Q: What does HSE06-D3(BJ)//r2SCAN+rVV10 give for the reaction Al(acnac)2* + F* → Al vacancy + AlF(acnac)2(g) (acnac = 4-iminopent-2-en-2-olate) at a top Al atom (originally bonded to 3 O and 3 F) on fluorinated α-Al2O3(0001) with 15.3 F/nm² (1.37 nm² supercell) (remark: not checked against measurements; a state may be metastable; crowded by its periodic images)?
A: The E_des(etch product) is 2.39 eV.

Task: estimate the r2SCAN on r2SCAN+rVV10 geometries result for a Cl atom (in Cl3Ti; bonded to Ti, and to Si of the surface; one of 2 alike) of reacted TiCl4 (split into Cl3Ti (on Co and Si) and Cl (on Co and Si)) on CoSi2(111) (bare, Si-Co-Si termination) (surface coverage 0.91 nm⁻²) (remark: other products may be lower).
Answer: net Bader charge of the chlorine atom in the ground state -0.69 e, Q_Bader of Cl (final state, incl. core-hole charge) -0.08 e and number of electrons gained by the adsorbate on core-hole formation from Bader analysis, which overestimates the charge transfer 0.57

Task: estimate the r²SCAN result for interstitial Ti in 4H-silicon carbide (lowest-energy structure taken separately for each charge) (remark: the spin is unsure; not checked against measurements).
Answer: P_min (q = 0), lowest principal value of the elastic dipole tensor P_ij (P > 0 for expansion) 6.6 eV, second-largest principal component of the elastic dipole tensor for charge state 0 (positive if the defect expands the lattice) 20.2 eV and largest eigenvalue of the defect force-dipole tensor at charge 0 (positive when the defect expands the lattice) 29.0 eV

Task: estimate the r²SCAN result for an O atom (bonded to 1 In, 1 Ga and 1 Zn; 3.47 Å from the defect) at an O vacancy holding one H (charge -1; as H on metal; the missing O was bonded to 2 In and 2 Zn; nearest metals In at 2.0 Å, Zn at 2.0 Å, In at 2.5 Å, Zn at 2.8 Å and Ga at 3.6 Å) in amorphous-phase InGaZnO4 (remark: such values missed their lab check; a learned potential made the glass; it may ionize in a larger cell; metals trap two of the electrons, and in HSE06 such forms are almost never as stable as charge +1).
Answer: electric quadrupole coupling constant C_Q of the O-17 nucleus 5.13 MHz and η (EFG) 0.16

Task: estimate the RPBE//rev-vdW-DF2 result for BH3(ads) → BH2(ads) + H(ads) on Ru(0001) at a F precoverage of 11.8 nm⁻² (supercell area of 1.02 nm²) (remark: the barrier may be too high, as the path starts above the reactants' lowest state; any barrier to entering the layer is left out).
Answer: energy of the activated complex relative to the reactant in the gas phase 0.93 eV

Q: What does r²SCAN give for a Ge dopant on an Al site in AlN (aluminum nitride) (q = -1) (remark: such values missed their lab check)?
A: The N 1s ΔBE (initial state, defective minus perfect crystal, 3-atom average at 2.0 Å from the defect center) is -0.32 eV, the initial-state shift in N 1s core-electron binding energy (ΔCEBE) from its perfect-crystal value, for a single atom 2.7 Å from the defect center is -1.92 eV, the N 1s ΔBE (initial state, defective minus perfect crystal, 2-atom average at 4.8 Å from the defect center) is -0.96 eV and the initial-state shift in N 1s core-electron binding energy (ΔCEBE) from its perfect-crystal value, for a single atom 4.9 Å from the defect center is -0.96 eV.

Q: What does r2SCAN+rVV10 give for polar orthorhombic ZrO2 (space group Pca2_1) with 3.12% of the cations replaced by Sc and 3.12% by V (zero external stress, random alloy modelled by one Zr30ScVO64 SQS)?
A: The crystallographic density is 5.910 g/cm³ and the effective polar optical phonon frequency is 292 1/cm.

Task: estimate the transition-state theory with Eckart tunneling on ωB97M-V//ωB97X-D3(BJ) result for the gas-phase silylation Mo((CH3)3CN)2(N(CH3)2)2 + SiH4 → Mo((CH3)3CN)2(N(CH3)2)(SiH3) + HN(CH3)2 (remark: not checked against measurements).
Answer: log10 of the fraction of collisions leading to reaction at 100 °C (high-pressure limit) -22.9, log10 of the fraction of collisions leading to reaction at 200 °C (high-pressure limit) -19.1, log10 of the fraction of collisions leading to reaction at 300 °C (high-pressure limit) -16.5 and log10 of the fraction of collisions leading to reaction at 400 °C (high-pressure limit) -14.7